1. Fe4MnPtPd2 (space group Pmmm), 1 + 1 superlattice: SevenNet-0 (machine-learned potential) formation enthalpy -0.08 eV atom⁻¹
2. rhombohedral HfTaCN (space group #160): PBE formation enthalpy -1.14 eV atom⁻¹
3. trigonal ordered GeS0.75SeTe0.25 (space group #156): rev-vdW-DF2 formation enthalpy -0.16 eV atom⁻¹
4. orthorhombic NbWRe (space group #65), superlattice with a 1 + 1 repeat: MACE-MPA-0 (machine-learned potential) formation enthalpy -0.06 eV atom⁻¹